Calculated properties

Ga2Sc5As2 [Cmce] | DFT (r2SCAN) | mean Bader effective charge QB of Sc 1.52 e | mean Bader effective charge QB of Ga -1.89 e | mean Bader effective charge QB of As -1.90 e